First-principles data

Calculations on Ge$_{3}$Ga$_{2}$Te$_{6}$ (space group R$\bar{3}$m, #166) with r2SCAN+rVV10 yield a density of states N(E) averaged over approximately E$_{F}$ ± 0.4 eV of 0.344 states/eV per atom.
Calculations on BiNi$_{2}$SbAs$_{2}$ (space group P2$_{1}$, #4) with MS2 yield a density of states N(E) averaged over approximately E$_{F}$ ± 0.4 eV of 0.386 states/eV per atom.
Calculations on Ba3MnSb2O6 (space group P-3m1) with DFT-LDA yield a density of states N(E) averaged over approximately E$_{F}$ ± 0.4 eV of 0.216 states/eV per atom, a spin polarization near E$_{F}$ of 9.12 % and a highest spin moment of any atom of 4.216 Bohr magnetons.
Calculations on HfIn$_{5}$N$_{6}$ (space group C2/m, #12) with r²SCAN yield a density of states N(E) averaged over approximately E$_{F}$ ± 0.4 eV of 0.184 states/eV per atom.
With mBEEF, we obtain for PbCo$_{5}$ (space group Cmmm, #65) (FM spin arrangement) a density of states N(E) averaged over approximately E$_{F}$ ± 0.4 eV of 0.580 states/eV per atom, a spin polarization near E$_{F}$ of -39.55 % and a highest spin moment of any atom of 1.696 Bohr magnetons.
With GGA-PBEsol, we obtain for Hf$_{3}$Sc$_{2}$YN$_{6}$ (space group C2/m, #12) ((010) biaxial strain, ε$_{∥}$ = +3%, ε$_{⊥}$ = 0) a density of states N(E) averaged over approximately E$_{F}$ ± 0.4 eV of 0.252 states/eV per atom, a ΔE vs. the undeformed cell of 35.41 meV/atom and an average in-plane normal stress (+ tensile, − compressive) of 15.28 GPa.
Calculations on D024 Pt$_{3}$Ti (space group P6$_{3}$/mmc, #194) ((0001) biaxial strain, ε = -1%) with GGA-PBEsol (remark: doubtful: the average over energy may be far from the value at the Fermi level itself, and can even change the other way) yield a density of states N(E) averaged over approximately E$_{F}$ ± 0.4 eV of 0.555 states/eV per atom.
Calculations on Y$_{5}$LaSb$_{6}$ (space group C2/m, #12) with MS1 yield a density of states N(E) averaged over approximately E$_{F}$ ± 0.4 eV of 0.144 states/eV per atom.
With HSE, we obtain for W$_{8}$Ta$_{2}$Ti (space group C2/m, #12) a density of states N(E) averaged over approximately E$_{F}$ ± 0.4 eV of 0.449 states/eV per atom.
With r²SCAN, we obtain for CuAu-I-type MnPt ((100) biaxial strain, ε$_{∥}$ = +3%, ε$_{⊥}$ = 0) (remark: doubtful: the run may have ended in a false, metastable or unconverged electronic or spin state) a density of states N(E) averaged over approximately E$_{F}$ ± 0.4 eV of 0.350 states/eV per atom.
Calculations on Bi$_{3}$Ag$_{4}$Cd$_{4}$Sb (space group I4mm, #107) (keeping the Mg$_{4}$Ag$_{4}$Bi$_{3}$Sb lattice) with HISS yield a density of states N(E) averaged over approximately E$_{F}$ ± 0.4 eV of 0.264 states/eV per atom.
Calculations on IrFeZr$_{2}$ (space group P4/mmm, #123) (up-up-down spin configuration) with r²SCAN yield a density of states N(E) averaged over approximately E$_{F}$ ± 0.4 eV of 0.739 states/eV per atom, a spin polarization near E$_{F}$ of -6.68 % and a highest spin moment of any atom of 2.271 Bohr magnetons.